Within ωB97M-V//r2SCAN+rVV10, bis(tert-butylimido)bis(dimethylamido)molybdenum adsorbed on a full inhibitor layer of acetic acid (bound by AcOH + OH* → C2H3O2* + H2O; 5.4 per nm²) on amorphous Al2O3 with 7.2 OH per 100 Å² of surface (supercell area of 1.11 nm²) (remark: not checked against measurements; crowded by its periodic images; one patch of a glass that a learned potential made; the reference layer relaxed to a lower form; the slab has a lower form) is found to have a molecular adsorption energy (negative if bound) of -0.96 eV.
Within transition-state theory on rev-vdW-DF2//r2SCAN+rVV10, the reaction Hf(NMe2)4 → Hf(NMe2)3* + NMe2* (Hf(NMe2)4 = tetrakis(dimethylamido)hafnium) at a full inhibitor layer of aniline (bound by aniline → C6H6N* + ½ H2; 2.7 per nm²), less one molecule per cell, on bare W(110) (1.48 nm² cell, gas at 10 Pa) (remark: not checked against measurements; from a constrained structure, not a true saddle; with estimated vibrations) is found to have a log10(k/s⁻¹) from the adsorbed state at 250 °C of -4.9.